## La2CuZn4Si3 (P-4m2, #115)
r2SCAN results
plasma frequency: 2.79 eV
rms Fermi velocity: 5.30 ×10⁵ m/s
resistivity times mean free path: 38.3 ×10⁻¹⁶ Ω m²
lowest plasma frequency: 1.43 eV
highest plasma frequency: 3.26 eV
resistivity times mean free path along best axis: 29.2 ×10⁻¹⁶ Ω m²

## NbMoCo6 (Pmm2, #25)
r2SCAN results
plasma frequency: 2.63 eV
rms Fermi velocity: 2.46 ×10⁵ m/s
resistivity times mean free path: 18.9 ×10⁻¹⁶ Ω m²
lowest plasma frequency: 1.90 eV
highest plasma frequency: 3.41 eV
resistivity times mean free path along best axis: 11.3 ×10⁻¹⁶ Ω m²

## Sr3Pd2Sb4 (C2/m)
r2SCAN+rVV10 results
plasma frequency: 2.82 eV
rms Fermi velocity: 4.32 ×10⁵ m/s
resistivity times mean free path: 29.1 ×10⁻¹⁶ Ω m²
lowest plasma frequency: 1.99 eV
highest plasma frequency: 3.30 eV
resistivity times mean free path along best axis: 22.0 ×10⁻¹⁶ Ω m²

## CaFe5Si3 (Cmcm, #63)
r2SCAN results
plasma frequency: 2.82 eV
rms Fermi velocity: 3.03 ×10⁵ m/s
resistivity times mean free path: 21.3 ×10⁻¹⁶ Ω m²
lowest plasma frequency: 2.44 eV
highest plasma frequency: 3.26 eV
resistivity times mean free path along best axis: 15.9 ×10⁻¹⁶ Ω m²

## Y3ZrAg2 (P4/mmm, #123)
r2SCAN results
plasma frequency: 3.09 eV
rms Fermi velocity: 3.40 ×10⁵ m/s
resistivity times mean free path: 18.8 ×10⁻¹⁶ Ω m²
lowest plasma frequency: 2.77 eV
highest plasma frequency: 3.23 eV
resistivity times mean free path along best axis: 17.6 ×10⁻¹⁶ Ω m²

## CuSn2 (Pnma, #62)
r2SCAN results
plasma frequency: 6.58 eV
rms Fermi velocity: 9.81 ×10⁵ m/s
resistivity times mean free path: 11.8 ×10⁻¹⁶ Ω m²
lowest plasma frequency: 6.08 eV
highest plasma frequency: 7.18 eV
resistivity times mean free path along best axis: 10.1 ×10⁻¹⁶ Ω m²

## Ca3Ag4Au4 (Immm, #71)
r2SCAN results
plasma frequency: 4.16 eV
rms Fermi velocity: 6.79 ×10⁵ m/s
resistivity times mean free path: 20.4 ×10⁻¹⁶ Ω m²
lowest plasma frequency: 3.73 eV
highest plasma frequency: 4.74 eV
resistivity times mean free path along best axis: 16.8 ×10⁻¹⁶ Ω m²

## La3AgSn3 (C2/m, #12)
r2SCAN results
plasma frequency: 1.54 eV
rms Fermi velocity: 2.56 ×10⁵ m/s
resistivity times mean free path: 58.3 ×10⁻¹⁶ Ω m²
lowest plasma frequency: 1.39 eV
highest plasma frequency: 1.77 eV
resistivity times mean free path along best axis: 46.4 ×10⁻¹⁶ Ω m²

## K3Ag2Br7 (I4/mmm)
r2SCAN+rVV10 results
plasma frequency: 2.42 eV
rms Fermi velocity: 6.35 ×10⁵ m/s
resistivity times mean free path: 53.6 ×10⁻¹⁶ Ω m²
lowest plasma frequency: 0.31 eV
highest plasma frequency: 2.96 eV
resistivity times mean free path along best axis: 35.9 ×10⁻¹⁶ Ω m²

## Ru5Ir (P-62m, #189)
r2SCAN results
plasma frequency: 7.56 eV
rms Fermi velocity: 6.20 ×10⁵ m/s
resistivity times mean free path: 5.61 ×10⁻¹⁶ Ω m²
lowest plasma frequency: 7.15 eV
highest plasma frequency: 8.31 eV
resistivity times mean free path along best axis: 4.60 ×10⁻¹⁶ Ω m²

## LaAgBiO (P4/nmm, #129)
r2SCAN results
plasma frequency: 4.13 eV
rms Fermi velocity: 7.53 ×10⁵ m/s
resistivity times mean free path: 22.9 ×10⁻¹⁶ Ω m²
lowest plasma frequency: 0.41 eV
highest plasma frequency: 5.05 eV
resistivity times mean free path along best axis: 15.4 ×10⁻¹⁶ Ω m²

## MgPt6Sb (Fm-3m, #225)
r2SCAN results
plasma frequency: 3.98 eV
rms Fermi velocity: 3.80 ×10⁵ m/s
resistivity times mean free path: 13.9 ×10⁻¹⁶ Ω m²

## Zr3GaAl3 (C2/m, #12)
r2SCAN results
plasma frequency: 2.64 eV
rms Fermi velocity: 3.43 ×10⁵ m/s
resistivity times mean free path: 25.7 ×10⁻¹⁶ Ω m²
lowest plasma frequency: 2.49 eV
highest plasma frequency: 2.79 eV
resistivity times mean free path along best axis: 23.5 ×10⁻¹⁶ Ω m²

## Sc2MgAu6 (C2/m, #12)
r2SCAN results
plasma frequency: 4.07 eV
rms Fermi velocity: 5.08 ×10⁵ m/s
resistivity times mean free path: 16.9 ×10⁻¹⁶ Ω m²
lowest plasma frequency: 3.59 eV
highest plasma frequency: 4.70 eV
resistivity times mean free path along best axis: 13.2 ×10⁻¹⁶ Ω m²

## Mn4O7F (P21, #4)
r2SCAN+U results
plasma frequency: 0.48 eV
rms Fermi velocity: 1.31 ×10⁵ m/s
resistivity times mean free path: 310 ×10⁻¹⁶ Ω m²
lowest plasma frequency: 0.45 eV
highest plasma frequency: 0.54 eV
resistivity times mean free path along best axis: 242 ×10⁻¹⁶ Ω m²

## La2Sc2Ge2H (I4/mmm, #139)
r2SCAN results
plasma frequency: 2.17 eV
rms Fermi velocity: 2.87 ×10⁵ m/s
resistivity times mean free path: 32.1 ×10⁻¹⁶ Ω m²
lowest plasma frequency: 1.47 eV
highest plasma frequency: 2.45 eV
resistivity times mean free path along best axis: 25.8 ×10⁻¹⁶ Ω m²

## V6WGe (Amm2)
r2SCAN results
plasma frequency: 3.48 eV
rms Fermi velocity: 2.54 ×10⁵ m/s
resistivity times mean free path: 11.4 ×10⁻¹⁶ Ω m²
lowest plasma frequency: 2.86 eV
highest plasma frequency: 4.15 eV
resistivity times mean free path along best axis: 8.27 ×10⁻¹⁶ Ω m²

## Pd15PtBi4 (P4/mmm, #123)
r2SCAN results
plasma frequency: 2.28 eV
rms Fermi velocity: 2.99 ×10⁵ m/s
resistivity times mean free path: 30.8 ×10⁻¹⁶ Ω m²
lowest plasma frequency: 1.69 eV
highest plasma frequency: 2.52 eV
resistivity times mean free path along best axis: 25.1 ×10⁻¹⁶ Ω m²

## Ca2LaZn9 (R-3m, #166)
r2SCAN results
plasma frequency: 4.03 eV
rms Fermi velocity: 5.26 ×10⁵ m/s
resistivity times mean free path: 17.1 ×10⁻¹⁶ Ω m²
lowest plasma frequency: 3.47 eV
highest plasma frequency: 4.29 eV
resistivity times mean free path along best axis: 15.8 ×10⁻¹⁶ Ω m²

## Ti6GeSb2 (P-62m, #189)
r2SCAN results
plasma frequency: 1.48 eV
rms Fermi velocity: 2.10 ×10⁵ m/s
resistivity times mean free path: 48.6 ×10⁻¹⁶ Ω m²
lowest plasma frequency: 1.43 eV
highest plasma frequency: 1.59 eV
resistivity times mean free path along best axis: 40.2 ×10⁻¹⁶ Ω m²

## Pd5Sb2 (P63cm, #185)
r2SCAN results
plasma frequency: 2.04 eV
rms Fermi velocity: 3.04 ×10⁵ m/s
resistivity times mean free path: 38.8 ×10⁻¹⁶ Ω m²
lowest plasma frequency: 2.00 eV
highest plasma frequency: 2.11 eV
resistivity times mean free path along best axis: 34.6 ×10⁻¹⁶ Ω m²

## MnPt5Sn (P4/mmm, #123)
r2SCAN results
plasma frequency: 5.22 eV
rms Fermi velocity: 5.80 ×10⁵ m/s
resistivity times mean free path: 12.3 ×10⁻¹⁶ Ω m²
lowest plasma frequency: 4.49 eV
highest plasma frequency: 5.55 eV
resistivity times mean free path along best axis: 10.7 ×10⁻¹⁶ Ω m²

## MoNi4Cu2 (Cmmm, #65)
r2SCAN results
plasma frequency: 4.85 eV
rms Fermi velocity: 3.84 ×10⁵ m/s
resistivity times mean free path: 8.71 ×10⁻¹⁶ Ω m²
lowest plasma frequency: 3.37 eV
highest plasma frequency: 6.44 eV
resistivity times mean free path along best axis: 5.25 ×10⁻¹⁶ Ω m²

## SrAgSn3 (I4mm)
r2SCAN results
plasma frequency: 4.93 eV
rms Fermi velocity: 10.0 ×10⁵ m/s
resistivity times mean free path: 22.6 ×10⁻¹⁶ Ω m²
lowest plasma frequency: 2.09 eV
highest plasma frequency: 5.85 eV
resistivity times mean free path along best axis: 16.8 ×10⁻¹⁶ Ω m²

## Sr2Ag4ZnSn3 (P-4m2)
r2SCAN results
plasma frequency: 4.75 eV
rms Fermi velocity: 6.89 ×10⁵ m/s
resistivity times mean free path: 16.4 ×10⁻¹⁶ Ω m²
lowest plasma frequency: 4.11 eV
highest plasma frequency: 5.04 eV
resistivity times mean free path along best axis: 14.2 ×10⁻¹⁶ Ω m²

## Zr2MnNi3 (P63/mmc, #194)
r2SCAN results
plasma frequency: 1.97 eV
rms Fermi velocity: 1.55 ×10⁵ m/s
resistivity times mean free path: 21.9 ×10⁻¹⁶ Ω m²
lowest plasma frequency: 1.92 eV
highest plasma frequency: 2.06 eV
resistivity times mean free path along best axis: 19.7 ×10⁻¹⁶ Ω m²

## Ba2PdAg3Bi4 (P-4m2, #115)
r2SCAN+rVV10 results
plasma frequency: 3.94 eV
rms Fermi velocity: 6.27 ×10⁵ m/s
resistivity times mean free path: 21.6 ×10⁻¹⁶ Ω m²
lowest plasma frequency: 2.43 eV
highest plasma frequency: 4.50 eV
resistivity times mean free path along best axis: 17.1 ×10⁻¹⁶ Ω m²

## CaMg9Zn3 (C2/m, #12)
r2SCAN results
plasma frequency: 5.04 eV
rms Fermi velocity: 7.63 ×10⁵ m/s
resistivity times mean free path: 15.9 ×10⁻¹⁶ Ω m²
lowest plasma frequency: 4.69 eV
highest plasma frequency: 5.57 eV
resistivity times mean free path along best axis: 13.8 ×10⁻¹⁶ Ω m²

## VPt6Zn (P4/mmm, #123)
r2SCAN results
plasma frequency: 4.09 eV
rms Fermi velocity: 3.44 ×10⁵ m/s
resistivity times mean free path: 10.8 ×10⁻¹⁶ Ω m²
lowest plasma frequency: 3.19 eV
highest plasma frequency: 4.47 eV
resistivity times mean free path along best axis: 9.22 ×10⁻¹⁶ Ω m²

## Cr2Ni9Zn (P4/mmm)
r2SCAN results
plasma frequency: 3.15 eV
rms Fermi velocity: 1.98 ×10⁵ m/s
resistivity times mean free path: 12.5 ×10⁻¹⁶ Ω m²
lowest plasma frequency: 2.78 eV
highest plasma frequency: 3.32 eV
resistivity times mean free path along best axis: 11.0 ×10⁻¹⁶ Ω m²

## La3Mg3Ga8 (Immm, #71)
r2SCAN results
plasma frequency: 3.05 eV
rms Fermi velocity: 4.54 ×10⁵ m/s
resistivity times mean free path: 26.0 ×10⁻¹⁶ Ω m²
lowest plasma frequency: 2.77 eV
highest plasma frequency: 3.36 eV
resistivity times mean free path along best axis: 20.1 ×10⁻¹⁶ Ω m²

## Ni3Cu (Pnma, #62)
r2SCAN results
plasma frequency: 5.17 eV
rms Fermi velocity: 3.38 ×10⁵ m/s
resistivity times mean free path: 9.61 ×10⁻¹⁶ Ω m²
lowest plasma frequency: 4.91 eV
highest plasma frequency: 5.33 eV
resistivity times mean free path along best axis: 8.94 ×10⁻¹⁶ Ω m²